HfTa2Nb2Si5 in R3m by SevenNet-0 (machine-learned potential) (remark: doubtful: it relaxed to a cell whose proportions differ from the given one's by over 8%) → wavenumber of the lowest-lying optical phonon at the Brillouin zone centre (negative if imaginary) 75.57 cm⁻¹